Calculated properties

crystal, space group, case, functional, remark, Seebeck coefficient at 300 K (doping 1e+18 per cm³) [μV/K], Seebeck coefficient at 300 K (doping 1e+19 per cm³) [μV/K], Seebeck coefficient at 300 K (doping 1e+20 per cm³) [μV/K], Seebeck coefficient at 300 K (doping 1e+21 per cm³) [μV/K]
MgF2, Pbcn, holes, HSE06+SOC, "The holes are so heavy that they may hop rather than move in bands, which the calculation assumes", 778, 580, 385, 213